Computed values

[ωB97X-D3(BJ)] gaseous Se(SH)⁻, singlet, anion of: (sulfanyl)selenium: Hirshfeld charge on the Se atom = -0.70 e, Hirshfeld charge on the sulfanyl ligand = -0.30 e
[ωB97X-D3(BJ)] gaseous Se(NH2)(NEtMe)⁺, doublet, cation of: amido(ethylmethylamido)selenium (remark: the ion is at best metastable): Hirshfeld charge on the Se atom = 0.43 e, Hirshfeld charge on the amido ligand = 0.12 e, Hirshfeld charge on the ethylmethylamido ligand = 0.45 e, Hirshfeld spin population on the Se atom = 0.36, Hirshfeld spin population on the amido ligand = 0.03, Hirshfeld spin population on the ethylmethylamido ligand = 0.61